DFT results

formula  space group  case  method  remark  result  measured
BaMgAsF (1 0 0) surface  P4/nmm  6.5 Å film  r2SCAN+SOC  doubtful: it includes the strain energy of another functional's geometry  surface energy 0.8 J m-2  -
Ti<sub>4</sub>CuAl<sub>5</sub>  P3m1  neutral Ti monovacancy (site 4 of 4), 40-atom cell, from the pure elements  PBEsol  -  formation energy E<sub>f</sub> 2.5 eV  -
zinc oxide (ZnO)  Pnma  (1 0 0) surface, 8.5 Å film  PBEsol  -  EA 4.8 eV  ZnO (phase not stated): electron affinity = 4.1 eV (from conduction band level)
InAl<sub>2</sub>As<sub>3</sub>  P1  -  r2SCAN  -  cell parameter a 4.111 angstrom; cell length b 7.131 angstrom; unit-cell parameter c 10.88 angstrom  -
CaPb4S5  I4/m  Al substituting for Pb, 1 in 12  AM05  doubtful: it includes the strain energy of another functional's geometry  ΔE<sub>sub</sub> 0.3 eV  -
Ti6V2CN3  Cm  P substituting for N (site 2 of 3), 16.7% P  PBEsol  -  near-Fermi-level density of states (DOS, window half-width ≈ 0.4 eV) 0.663 states/eV per atom  -
ScInGa<sub>2</sub>N<sub>4</sub>  R-3m  neutral Ga antisite on the In site, 32-atom cell, from the pure elements  HSE06  doubtful: it includes the strain energy of another functional's geometry  formation energy E<sub>f</sub> -0.6 eV  -
Na<sub>3</sub>AuCo<sub>4</sub>O<sub>8</sub>  Imm2  -  r2SCAN  -  ΔH<sub>f</sub> -1.4 eV per atom  -
Fe<sub>2</sub>Pd<sub>12</sub>ZnHg  I4/mmm  -  PET-OMat-S (machine-learned potential)  -  polycrystalline shear wave velocity 2.021 km s⁻¹; Debye temperature (elastic) 273.1 K  -
Sc2Pd3Al  P-3m1  (10-10) surface, 7.8 Å film  PBEsol  -  workfunction 3.9 eV  -
ScCuHfSe<sub>4</sub>  Imma  Co atom occupying a Cu lattice site, 1 in 4  HSE06  doubtful: the moment doesn't fit the electron count, so bands are partly filled on this k-mesh  computed widest gap in the density of states around E<sub>F</sub> 0.452 eV; computed occupied-unoccupied gap 0.000 eV; M<sub>tot</sub> per cell 2.5 Bohr magnetons; maximum site-projected spin moment 2.549 Bohr magnetons  -
In<sub>4</sub>P<sub>3</sub>Sb  -  slab model of the (11-20) surface, about 11 Å thick ({110} on the underlying cubic axes), with Bi for the outermost Sb  HSE06  -  ionisation energy 5.1 eV  -